Calculations on Fe₂Ti₂O₇ (space group C2/m) with Boltzmann equation in r²SCAN+U yield a r2SCAN+U average phonon linewidth-to-frequency ratio at 300 K of 10.1 %.